| formula | system | method | remark | calculated centre of gravity of the lowest minority-spin impurity band in the gap above the valence-band edge [eV] | calculated minimum energy of the lowest spin-minority impurity band in the band gap, measured from the valence band maximum [eV] | calculated minority-spin lowest impurity band in the gap, top above the valence band maximum [eV] | filling of the lowest minority-spin dopant-induced band in the energy gap [%] | fraction on C of the lowest minority-spin impurity band in the gap [%] | neighbor-atom character around C of the lowest in-gap impurity band in the minority-spin channel [%] |
|---|---|---|---|---|---|---|---|---|---|
| InAlP2:C (P-4m2, 12.5% of In sites, [C] = 1.4×10²¹ cm⁻³) | ordered alloy, periodic array of neutral dopants, at the undoped r2SCAN lattice, site symmetry m, no spin-orbit coupling | TASK on r2SCAN geometries | not checked against measurements; another form is close in energy, and other methods may prefer it; the valence band edge is ill-defined | 0.07 | -0.18 | 0.39 | 100 | 2 | 49 |